[rev-vdW-DF2] CH2C(O)CHC(O)CO adsorbed on Cu(111): shortest C-Cu distance (adsorbate C, surface Cu) = 2.01 angstrom, shortest O-Cu distance (adsorbate O, surface Cu) = 2.00 angstrom, maximum C-C bond length within the adsorbate = 1.55 angstrom, max. C-O bond length (adsorbate) = 1.30 angstrom